First-principles data

DFT (r2SCAN) predicts that antifluorite sodium sulphide (absolute temperature 300 K) has a frequency at 50% cumulative lattice thermal conductivity for 100 nm grains of 114 cm⁻¹ and a frequency at 90% cumulative lattice thermal conductivity for 100 nm grains of 182 cm⁻¹. r²SCAN+SOC predicts that conduction electrons in monoclinic AsAuSi (space group C2, #5) (remark: The undoped crystal's own electrons and holes change the coefficient by 10 μV/K or more up to 10¹⁸ per cm³ at 600 K and up to 10¹⁹ at 900 K, and the second set's often at heavier doping and lower temperature too. Those values hang on the gap, and on giving electrons and holes the same relaxation time. r2SCAN usually makes a gap too narrow. HSE06 gives these bands a gap of 0.78 eV) has an absolute Seebeck coefficient S(T = 900 K) at doping level N = 1e+18 cm⁻³ of -9 μV/K, an absolute Seebeck coefficient S(T = 900 K) at doping level N = 1e+19 cm⁻³ of -354 μV/K, an absolute Seebeck coefficient S(T = 900 K) at doping level N = 1e+20 cm⁻³ of -290 μV/K and an absolute Seebeck coefficient S(T = 900 K) at doping level N = 1e+21 cm⁻³ of -120 μV/K.